With DFT-r2SCAN, we obtain for AuGaHfO₃ (P2₁/c) a ρ of 10.21 g/cm³ and an energy relative to the most stable decomposition products of 52 meV/atom.
Calculations on Al2O3 (Cmc21) with DFT-r2SCAN yield a ρ of 2.58 g/cm³, an energy relative to the most stable decomposition products of 98 meV/atom and a cohesive energy of 6.35 eV per atom. In the lab, Al2O3 (R-3c) shows a density of 3.98 g/cm³ (ceramic, sintered). In the lab, Al2O3 (phase not stated) shows a cohesive energy of 734.05 kcal/mol (enthalpy of atomisation at 298.15 K).
Calculations on SiN2O7 (P-1) with r²SCAN+rVV10 yield a ρ of 2.15 g/cm³, an energy relative to the most stable decomposition products of 24 meV/atom and a cohesive energy of 4.47 eV per atom.
Calculations on La₂Si₂O₇ (C2/m) with DFT-r2SCAN yield a ρ of 5.10 g/cm³ and a cohesive energy of 6.63 eV per atom. Experiment gives La2Si2O7 (type G (pseudo-orthorhombic, P21/n), P21/c) a density of 4.61 g/cm³ (powder, 293 K, pycnometer).